Q: What does BEEF-vdW give for PdIn2 [I4/mcm]?
A: The theoretical band gap is 0.00 eV.

Task: estimate the HISS result for Y10PN [P2/m] (biaxially strained by +2% in the (001) plane).
Answer: theoretical band gap 0.00 eV

Q: What does hybrid DFT (HSE06) give for Fe2BiSbO8 [Immm] (remark: not the ground state; doubtful)?
A: The theoretical band gap is 1.58 eV.

Task: estimate the DSH result for HfPb2GeO8 [Immm] (on the lattice of HfSn2GeO8).
Answer: theoretical band gap 3.47 eV

Task: estimate the DFT (r2SCAN) result for CsKH2Br4 [I422].
Answer: theoretical band gap 5.11 eV

Q: What does hybrid DFT (HSE06) give for CsK4H5 [C2/m]?
A: The theoretical band gap is 3.90 eV.

Task: estimate the hybrid DFT (HSE06) result for InAl2BN4 [P-42m].
Answer: theoretical band gap 3.33 eV

Task: estimate the HSEsol result for chalcopyrite BeSiAs2 [I-42d].
Answer: theoretical band gap 1.60 eV

Task: estimate the PBEsol+DMFT result for Fe2O5 [C2/m] (cell parameters taken from Ru2O5).
Answer: theoretical band gap 0.00 eV

Task: estimate the HSE06+D3 result for RuO4 [C2/c] (at 1.5 GPa).
Answer: theoretical band gap 3.74 eV

Q: What does hybrid DFT (HSE06) give for zinc-blende ZnS [F-43m]?
A: The theoretical band gap is 3.39 eV.
As measured, it has a band gap of 3.8 eV (zincblende, direct).

Task: estimate the rev-vdW-DF2 result for boron monosulfide [R3m].
Answer: theoretical band gap 1.94 eV
In experiments on BS (rhombohedral (r-BS), R-3m), the optical gap is 3.1 eV (powder, absorption onset at 400 nm, p-type, UV-vis absorption).

Q: What does DFT (LDA) give for Ga2NAs [P-4m2] (cell parameters taken from Ga2NP)?
A: The theoretical band gap is 0.00 eV.

Task: estimate the r²SCAN+SOC result for Hf2B [R3m].
Answer: theoretical band gap 0.00 eV

Task: estimate the HSE12+SOC result for MoNb3C2N2 [P3m1].
Answer: theoretical band gap 0.00 eV

Task: estimate the DFT (PBEsol) result for Sc2CuRu [P4/mmm].
Answer: theoretical band gap 0.00 eV